The reaction C6H6O3P* + H* → C6H6 + HO3P* at a full inhibitor layer of phenylphosphonic acid (bound by PhPO3H2 + OH* → PC6H6O3* + H2O; 3.6 per nm²) on amorphous Al2O3 with 7.2 OH per nm² (1.11 nm² cell) was studied in HSE06-D3(BJ)//r2SCAN+rVV10 (remark: r2SCAN+rVV10 missed its lab check on layers' densities and losses; one patch of a glass that a learned potential made; the slab has a lower form), where its energy of reaction to the adsorbed products equals -0.38 eV, its reaction energy including product desorption equals 0.23 eV and its energy cost of desorbing the volatile by-product equals 0.60 eV.

Within r2SCAN+rVV10, the reaction O-H* + Ru(dmbd)(CO)3 → O-Ru(CO)3(dmbd·H)* (Ru(dmbd)(CO)3 = tricarbonyl(2,3-dimethylbutadiene)ruthenium) at a full inhibitor layer of (dimethylamino)trimethylsilane (bound by SiMe3(NMe2) + H* → SiC3H9* + C2H7N; 2.8 per nm²) on amorphous SiO2 with 4.1 OH per nm² (1.45 nm² cell) (remark: not checked against measurements; one patch of a glass that a learned potential made; the slab has a lower form) is found to have a reaction energy from the separated reactants to the adsorbed products of 1.33 eV.

COH(a) → CO(a) + H(a) on the Rh(211) facet was studied in RPBE//rev-vdW-DF2 (remark: not checked against measurements), where its reaction energy with each species adsorbed separately equals -0.97 eV.

CH3CHO(a) → CH3CO(a) + H(a) on the Ru(10-15) facet was studied in rev-vdW-DF2 (remark: not checked against measurements), where its reaction energy with each species adsorbed separately equals -0.31 eV.

Within RPBE//r2SCAN+rVV10, the reaction pyrrole → NC4H4* + H* (by N-H scission, with the H going to the surface's N) on pristine (100) surface of TiN (1.16 nm² cell) (remark: not checked against measurements) is found to have a reaction energy from the separated reactants to the adsorbed products of 0.76 eV.

Within RPBE//rev-vdW-DF2, the surface step RuH(PF3)3(ads) → RuH(PF3)2(ads) + PF3(ads) on CsCl-structured RuSi(110) with mixed Ru/Si termination (remark: this method puts whole depositions too far uphill) is found to have a reaction energy with each species adsorbed separately of -0.16 eV.

Within RPBE//rev-vdW-DF2, the reaction SiH4* → SiH3* + H* on Si-terminated tetragonal MoSi2(112) precovered with 7.3 O per nm² (1.24 nm² cell) (remark: not checked against measurements; the surface itself rearranges; the layer rearranges into a lower form than its reference; the layer has a lower arrangement that the search missed; may include a further rebuilding of the surface) is found to have a reaction energy with each species adsorbed separately of -1.19 eV.

the reaction CH2OH* → HCHO* + H* on Co/Si-terminated CoSi(100) was studied in optB88-vdW//rev-vdW-DF2 (remark: not checked against measurements), where its reaction energy with each species adsorbed separately equals -0.28 eV.

The reaction WCl5 → WCl4* + Cl* at a full inhibitor layer of bis(dimethylamino)dimethylsilane (bound by SiMe2(NMe2)2 → SiC4H12N* + C2H6N*; 1.3 per nm²) on bare W(110) (1.48 nm² cell) was studied in r2SCAN+rVV10 (remark: not checked against measurements), where its reaction energy from the separated reactants to the adsorbed products equals -3.85 eV.

Within rev-vdW-DF2, the reaction chain-C6* → CCCCC* + C* on Ni/Si-terminated NiSi(111) (chain-C6: a chain of bare carbon atoms) (remark: not checked against measurements; the surface itself rearranges) is found to have a reaction energy with each species adsorbed separately of 0.12 eV.

Within ωB97M-V//r2SCAN+rVV10, the reaction N-H* + Ru(tmm)(CO)3 → N-Ru(CO)3(tmm·H)* (Ru(tmm)(CO)3 = tricarbonyl(trimethylenemethane)ruthenium) at a full inhibitor layer of butanoic acid (bound by nPrCOOH + NH2* → C4H7O2* + NH3; 4.3 per nm²) on amorphous Si3N4 with surface densities of 4.3 NH2 and 4.3 NH per nm² (1.16 nm² cell) (remark: not checked against measurements; its edge-sharing tetrahedra may be unusually reactive; one patch of a glass that a learned potential made; the slab has a lower form) is found to have a reaction energy from the separated reactants to the adsorbed products of 1.48 eV.

Within RPBE//rev-vdW-DF2, the formation of SiI* and an adsorbed fluorine atom from SiFI* on silicon-terminated C49-type TiSi2(021) (Miller indices for a < c < b) (remark: not checked against measurements) is found to have a reaction energy with each species adsorbed separately of -0.17 eV.

Within rev-vdW-DF2, N(CH3)3* + O* → CH3N(CH2)CH3* + OH* on Mo(110) (remark: not checked against measurements) is found to have a reaction energy with each species adsorbed separately of 0.37 eV.

The reaction As-As + H2O → As-OH + H-As of one molecule with one As-As bond in As2Se3 (amorphous) (at one 2.52 Å bond picked for a low transition state, with the attacked As bonded to 2 Se and 1 As, and the leaving As to 2 Se and 1 As at angles of 86° and 96° to the bond) was studied in r2SCAN+rVV10 (remark: this method missed its lab check on reaction energies; a learned potential made the glass; other bonds change too; includes a lasting rearrangement of the glass), where its energy of reaction from the separated gas molecule and glass, negative when energetically favored equals 0.55 eV.

Within optB88-vdW//rev-vdW-DF2, the reaction CH2C(O)CCO* + O* → CHC(O)CCO* + OH* on Ir(211) (remark: not checked against measurements) is found to have a reaction energy with each species adsorbed separately of 0.24 eV.

C–O bond cleavage in chemisorbed CO, leaving C and O adatoms on Ni(111) was studied in optB88-vdW//rev-vdW-DF2 (remark: not checked against measurements), where its reaction energy with each species adsorbed separately equals 1.19 eV.